{"formula": "BrNO", "sg": "Pnma, orthorhombic", "xc": "HSE06+D3", "ΔHf [eV atom⁻¹]": 0.17}
{"formula": "BFO", "sg": "Pmn21, orthorhombic", "lab value": "BFO (phase not stated): formation enthalpy -2.826 eV/atom (298.15 K, solution calorimetry)", "xc": "HSE06+D3", "ΔHf [eV atom⁻¹]": -2.67}
{"formula": "C4Cu2HgN4", "sg": "Pmmm, orthorhombic", "xc": "r2SCAN+rVV10", "ΔHf [eV atom⁻¹]": 0.18}
{"formula": "Tl2Ti2O5", "sg": "C2/c", "xc": "r2SCAN+U", "ΔHf [eV atom⁻¹]": -2.39}